Computed values

AlH(CH3)Cl on Al/Cu-terminated θ-CuAl2(101)
functional: optB88-vdW//rev-vdW-DF2
remark: the same calculation in rev-vdW-DF2 missed its lab check on binding energies
harmonic free energy of adsorption at 10 Pa (200 °C): -0.12 eV
harmonic free energy of adsorption at 10 Pa (300 °C): 0.15 eV
harmonic free energy of adsorption at 10 Pa (400 °C): 0.41 eV